1. trigonal CsKPbF₆ (P3m1, No. 156): vdW-DF3-opt2 ω_max(Γ) of the simulation cell 477.2 1/cm
2. hexagonal NbAu₂ (P6/mmm, No. 191): DFT-PBEsol lowest optical phonon frequency at Γ (imaginary shown as negative) 58.05 1/cm
3. tetragonal ScSb₂ (I4/mcm, No. 140): DFT-PBEsol (ρλ)_ab 17.42 10⁻¹⁶ Ω m², ρλ along the c-axis 9.871 10⁻¹⁶ Ω m², isotropic Poisson ratio (VRH) 0.374, isotropic aggregate VP 3.837 km/s, aggregate shear-wave velocity VS 1.723 km/s, Debye temperature from elastic constants 200.8 K
4. tetragonal Al₂BSb₃ (I-4m2, No. 119): DFT-HSE06 computed min. direct gap 0.706 eV
5. rhombohedral Zr₂CO (R-3m, No. 166), +1% uniaxial strain along [0001]: OFR2 mean atomic volume 12.6 Å³ per atom
6. tetragonal Zn₄Ag₃ (I4/mmm, No. 139): DFT-HSE06 computed bandgap 0.00 eV
7. hexagonal NiGaO₃ (P6₃/mmc, No. 194), -1% biaxial strain in the (11-20) plane: SevenNet-0 (machine-learned potential) lowest optical phonon frequency at Γ (imaginary shown as negative) 63.72 1/cm
8. L12 TaRh₃ (Pm-3m, No. 221), +2.25% shear strain between [110] and [001]: rSCAN computed bandgap 0.00 eV
9. rhombohedral SnIn₂Se₂Te₂ (R3m, No. 160): DFT-HSE06 computed bandgap 0.00 eV
10. rhombohedral ordered In₀.₅Al₀.₅N (R-3m, No. 166), -0.8% biaxial strain in the (11-20) plane: DFT-HSE06 computed min. direct gap 3.639 eV; vs lab value: In0.5Al0.5N (alloy, wurtzite, P63mc): optical gap 2.56 eV (film, sputtered on sapphire, degenerate n-type 10^20-10^21 cm-3, Burstein-Moss shifted)
11. orthorhombic ordered Ge₀.₅Si₀.₅O₂ (Cmmm, No. 65): DFT-HSE06 computed min. direct gap 5.260 eV
12. tetragonal BaLa₃Zn₂ (P4mm, No. 99): AM05 (remark: doubtful) DOS within ~0.2 eV of EF 0.977 states/eV per atom
13. Y2ZnCo3 (R-3m): PBEsol+DMFT largest persistent d-electron local moment in the paramagnet 0.386 Bohr magnetons, largest instantaneous d-shell moment m_inst 1.469 Bohr magnetons, quasiparticle mass renormalization 1.613
14. trigonal KMgPCl₆ (P312, No. 149): DFT-PBEsol E_form -1.35 eV/atom
15. rhombohedral Pt₂Au₃ (R-3m, No. 166), +1% biaxial strain in the (0001) plane: DFT-PBEsol mean atomic volume 16.3 Å³ per atom
16. orthorhombic NbPt₂ (Immm, No. 71): optB88-vdW lowest optical phonon frequency at Γ (imaginary shown as negative) 103.2 1/cm
17. tetragonal ordered Ga₀.₅Al₀.₅N (P-4m2, No. 115): DFT-PBEsol mean atomic volume 10.9 Å³ per atom
18. MoFe3Si2 (P4/mmm), +1.6% uniaxial strain along [001], other dimensions held: DFT-r2SCAN computed bandgap 0.00 eV
19. tetragonal ordered Ti₀.₅Hf₀.₅Ga₃ (P4/mmm, No. 123): MS2 mean atomic volume 16.0 Å³ per atom
20. TaSn (P213): WC DOS within ~0.2 eV of EF 0.377 states/eV per atom
21. orthorhombic ordered In₀.₅Al₀.₅GaPBi (Amm2, No. 38): PET-OMat-S (machine-learned potential) arithmetic mean of the Voigt and Reuss shear moduli 24.35 GPa, Young's modulus (Voigt–Reuss–Hill average) 62.39 GPa, ω_max(Γ) of the simulation cell 337.7 1/cm, InGa₃P₂Bi₂–InAl₃P₂Bi₂ mixing energy (Amm2 endmembers as reference) 2.145 meV atom⁻¹, isotropic Poisson ratio (VRH) 0.281, isotropic aggregate VP 3.775 km/s
22. trigonal RbScSnBr₆ (P312, No. 149): DFT-PBEsol average high-frequency dielectric constant 3.728, mean long-wavelength refractive index 1.931
23. VCoGe (P63/mmc), -0.8% biaxial strain in the (0001) plane: DFT-r2SCAN strain along the (0001) plane normal 0.721 %
24. orthorhombic Li₆TePo₂ (Immm, No. 71): optB88-vdW arithmetic mean of the Voigt and Reuss shear moduli 17.58 GPa, Young's modulus (Voigt–Reuss–Hill average) 42.58 GPa, ω_max(Γ) of the simulation cell 350.2 1/cm, isotropic Poisson ratio (VRH) 0.211, isotropic aggregate VP 3.302 km/s, aggregate shear-wave velocity VS 1.998 km/s